MgScCuAg3 [R3m, #160] by r²SCAN-L -> ΔH_f -0.08 eV per atom